At the r2SCAN ΔSCF on r2SCAN+rVV10 geometries level, a surface Ta atom (bonded to 5 N, and to Cl of the adsorbate; 0.5 Å below the adsorbate-free surface's top heavy atom; one of 3 alike) beside reacted PCl3 (split into P (on N and Ta) and 3 × Cl (on Ta)) on bare cubic TaN(100), distorted (coverage 0.65 per nm²) (remark: its lab check passed, but had no case like this; the thin slab distorts; the surface is metastable, as it has a lower form; the slab is probably too thin, so it may be 0.4 eV off; its calibration, in a metal, may not carry over; other products may be lower) shows a core-level Ta 4f7/2 binding energy (from the Fermi level, calibrated to one measured line) of 24.14 eV. According to PBEsol ΔSCF on r2SCAN+rVV10 geometries, a Ta atom (in C10H31N5Ta, which has no bond to the surface; bonded to 5 N) of reacted Ta(NMe2)5 (turned into C10H31N5Ta (with H from the slab, with no bond to the surface)) on β-Si3N4(0001) with 6.0 OH and 6.0 NH per nm² (coverage 0.67 per nm²) (remark: its lab check passed, but had no case like this; the surface is metastable, as it has a lower form; its calibration, in a metal, may not carry over; other products may be lower; less sure for a transition metal in a compound) has a core-level Ta 4f7/2 binding energy (from the vacuum level of the adsorbate-free surface, calibrated to one measured line) of 30.44 eV.